| formula | symmetry | method | formation energy [eV per atom] | experimental value |
|---|---|---|---|---|
| Bi5Ga3Cl12 | R-3c | r2SCAN+rVV10 | -1.08 | - |
| strontium manganese nitride (SrMnN<sub>2</sub>) | P2<sub>1</sub>/c, no. 14 | r2SCAN meta-GGA | -0.81 | - |
| intermetallic BaLaPd<sub>2</sub>In<sub>4</sub> | Amm2, no. 38 | r2SCAN meta-GGA | -0.70 | - |
| intermetallic Sr<sub>3</sub>In<sub>2</sub>Sn<sub>9</sub> | Immm, no. 71 | r2SCAN meta-GGA | -0.28 | - |
| intermetallic Pd<sub>4</sub>Ag<sub>3</sub>Sn | I4/mmm, no. 139 | r2SCAN meta-GGA | -0.25 | - |
| intermetallic Nb<sub>4</sub>Rh | R-3m, no. 166 | r2SCAN meta-GGA | -0.18 | - |
| intermetallic TiRhIrIn | I-4m2, no. 119 | r2SCAN meta-GGA | -0.73 | - |
| Ga<sub>2</sub>GeSe<sub>6</sub> | C2/c, no. 15 | r2SCAN+rVV10 | -0.40 | - |
| intermetallic Sc<sub>2</sub>Pd<sub>2</sub>Ag | C2/c, no. 15 | r2SCAN meta-GGA | -0.64 | - |
| EuH<sub>2</sub>SiO<sub>4</sub> | I-42d, no. 122 | r2SCAN meta-GGA | -2.38 | - |
| intermetallic Zr<sub>6</sub>CrBi<sub>2</sub> | P-62m, no. 189 | r2SCAN meta-GGA | -0.28 | - |
| molybdenum iron carbide (Mo<sub>6</sub>Fe<sub>11</sub>C<sub>5</sub>) | C2/m, no. 12 | r2SCAN meta-GGA | 0.06 | - |
| C<sub>4</sub>H<sub>12</sub>Cu<sub>3</sub>N<sub>20</sub> | P-1, no. 2 | r2SCAN+rVV10 | 0.22 | - |
| Na2NpVO6 | C2/m | r2SCAN meta-GGA | -2.63 | - |
| potassium cerium bromide (KCe<sub>2</sub>Br<sub>6</sub>) | C2/m, no. 12 | r2SCAN+U | -2.12 | - |
| cobalt indium titanium selenide (CoInTiSe<sub>3</sub>) | P2<sub>1</sub>/m, no. 11 | r2SCAN meta-GGA | -0.78 | - |
| YbBO<sub>2</sub>(OH) | P2<sub>1</sub>/c, no. 14 | r2SCAN meta-GGA | -2.49 | - |
| intermetallic SrMgZn<sub>11</sub> | C2/m, no. 12 | r2SCAN meta-GGA | -0.12 | - |
| intermetallic V<sub>2</sub>CoRh | P4/mmm, no. 123 | r2SCAN meta-GGA | -0.22 | - |
| ruthenium zinc germanide (Ru<sub>2</sub>Zn<sub>6</sub>Ge) | C2/m, no. 12 | r2SCAN meta-GGA | -0.10 | - |
| lanthanum yttrium rhodium germanide (LaYRh<sub>4</sub>Ge<sub>4</sub>) | P4/mmm, no. 123 | r2SCAN meta-GGA | -0.96 | - |
| scandium hafnium zirconium silicide (ScHfZr<sub>4</sub>Si<sub>4</sub>) | P4/m, no. 83 | r2SCAN meta-GGA | -0.89 | - |
| barium thulium protactinium sulfide (Ba<sub>2</sub>TmPaS<sub>6</sub>) | P2<sub>1</sub>/c, no. 14 | r2SCAN+rVV10 | -2.32 | - |
| hexagonal Tb<sub>2</sub>O<sub>3</sub> | - | r2SCAN meta-GGA | -3.83 | Tb2O3 (cubic, Ia-3): formation enthalpy = -1865.2 kJ/mol (298 K) |
| manganese antimonide (Mn<sub>5</sub>Sb) | Cmmm, no. 65 | r2SCAN meta-GGA | -0.06 | - |
| cesium palladium arsenide (Cs<sub>2</sub>PdAs) | Cmcm, no. 63 | r2SCAN+rVV10 | -0.47 | - |
| Rb<sub>2</sub>TlSbF<sub>6</sub> | R3, no. 146 | r2SCAN meta-GGA | -2.58 | - |
| C<sub>16</sub>H<sub>30</sub>CrO<sub>4</sub>P<sub>2</sub> | P-1, no. 2 | r2SCAN+rVV10 | -0.30 | - |
| Y3PdAg2In3 | P-62m | r2SCAN meta-GGA | -0.64 | - |
| barylite-2O BaBe<sub>2</sub>Si<sub>2</sub>O<sub>7</sub> | - | r2SCAN meta-GGA | -3.16 | - |
| yttrium silver silicide (Y<sub>3</sub>Ag<sub>4</sub>Si<sub>4</sub>) | Immm, no. 71 | r2SCAN meta-GGA | -0.54 | - |
| intermetallic La<sub>8</sub>Cu<sub>2</sub>Zn | C2/m, no. 12 | r2SCAN meta-GGA | -0.12 | - |